CuAu-type NiPt (110), 7.7 Å thick by PBE => density of states within about 0.2 eV of the Fermi energy 1.626 states/eV per atom, spin polarisation in the vicinity of the Fermi level -54.31 %, maximum local spin moment 0.798 μB
GaAlNP (11-20) (space group P3m1), 8.7 Å thick by LDA (remark: doubtful: it includes the strain energy of another functional's geometry) => specific surface energy 0.57 J/m2
ordered TaSi0.5Ge0.5 (space group Imm2), Sb substitutional on Si (Sb_Si), sublattice concentration 1/8 by PBE => substitution energy 1.35 eV
ordered KLiHf0.5Ti0.5N2 (space group I-42m) by GW (G₀W₀@PBEsol) => calculated band gap 2.76 eV
TaNbO5 (space group P2/m), V substituting for Ta, 1 in 4 by r2SCAN => substitution energy 2.81 eV
ordered In0.4Ga0.2Al0.4As (11-20) (space group R3m), 6.2 Å thick by PBE+D3(BJ) => EA 4.66 eV
B11 TiAu (space group P4/nmm), Zr substitutional on Ti (Zr_Ti), sublattice concentration 1/16 by PBE => unit-cell edge length a 3.363 Å, lattice parameter c 6.128 Å, average distance from the dopant site to its 14 nearest neighbors 3.045 Å, ΔV_atom/V_atom 1.188 %
rutile VO2 (space group P42/mnm) by PBE+U => density of states within about 0.2 eV of the Fermi energy 0.578 states/eV per atom, spin polarisation in the vicinity of the Fermi level 100 %, maximum local spin moment 1.179 μB
LiCrSSe (space group R3m), neutral Li self-interstitial (Li_i), 28-site supercell by RPBE => net magnetic moment of the simulation cell (spin only) 22 μB, maximum local spin moment 3.093 μB
corundum-type indium oxide (space group R-3c) by r2SCAN => unit-cell edge length a 5.519 Å, lattice parameter c 14.59 Å; vs measured: a = 5.487, c = 14.51 Å (α, corundum)
PtPdZn2 (001) (space group Cmcm), 6.1 Å thick by PBE (remark: doubtful) => density of states within about 0.2 eV of the Fermi energy 0.358 states/eV per atom
InGaAlP3 (010) (space group Cm), 8.0 Å thick by PET-OMat-S (machine-learned potential) => specific surface energy 0.71 J/m2
RuFeCoSi (space group F-43m) by LDA => calculated band gap 0.00 eV
ω-titanium by PBE => density of states within about 0.2 eV of the Fermi energy 0.984 states/eV per atom, average electron speed at the Fermi level 2.218 10⁵ m/s
beta-Ga2O3 (space group C2/m), (001) surface, 11.4 Å film by LDA => calculated band gap 0.91 eV; vs measured: bulk Ga2O3 (β, C2/m): optical gap 4.7 eV (single crystal, (001) face, UV transmission)
SnSi2Ge3 (space group I-4m2) by GLLB-SC => CBM effective mass 0.07 m_e
palladium diarsenide (PdAs2) (space group I4/mmm), two-dimensional crystal, number of layers: 3 by LDA (VWN) (remark: doubtful) => density of states within about 0.2 eV of the Fermi energy 0.415 states/eV per atom
InGa2As3 (space group P3m1), neutral F at an interstitial site (F_i), vs. pure elements, 24 atoms/cell by PBE => defect formation energy -1.97 eV
ordered InAs0.5Sb0.5 (space group P3m1) by r2SCAN => atomic volume 31.8 Å³/atom
NbW2S5Se (space group Cm), sheet, 1 layer by MS2 (remark: doubtful) => E_vac − E_F 5.73 eV
Pb2CGe (11-20) (space group R3m), 8.2 Å thick by PBE => specific surface energy -0.06 J/m2
Ti3Ta5C4 (space group P3m1), Zr substituting for Ti (site 3 of 3), 16.7% Zr by r2SCAN => density of states within about 0.4 eV of the Fermi energy 0.583 states/eV per atom
ordered PtGe0.5Si0.5 (010) (space group Pmc21), 18.1 Å thick by PET-OMat-S (machine-learned potential) => specific surface energy 1.48 J/m2
NbVO5 (space group Cc), neutral vanadium vacancy (Vac_V), 28-site supercell by rev-vdW-DF2 => calculated largest gap near E_F 0.884 eV, calculated energy of the lowest unoccupied state relative to the highest occupied state 0.000 eV